DFT results

Formula	Theory	Remark	Activation barrier from the adsorbed reactant [eV]
the reaction SiH3SiH2SiH2* → SiH2SiH2* + SiH3* on Ni/Si-terminated NiSi(111)	optB88-vdW//rev-vdW-DF2	the same calculation in rev-vdW-DF2 missed its lab check	0.68